triclinic Cd$_2$FeRu(P$_2$O$_7$)$_2$ (space group #2); r2SCAN+D4; density ρ 4.70 g cm⁻³; formation energy ΔE$_{cp}$ relative to the most competing phases 89 meV per atom
orthorhombic Cu(NO$_3$)$_2$ (space group #61); r2SCAN+U+rVV10 (remark: the magnetic order is undecided); net spin moment 0.00 μB/atom
trigonal Ca$_7$ZnMn$_8$Te$_8$O$_{48}$ (space group #149), (10-11) facet; r2SCAN+U (remark: may be polar); surface energy σ 1.12 J/m²
LiCa2InSi2 (space group Pnma); r²SCAN; cell volume per atom 21.9 Å^3/atom